First-principles data

According to r²SCAN+rVV10, La3Ni4As4 (space group Immm, No. 71) has a bulk modulus of 110 GPa.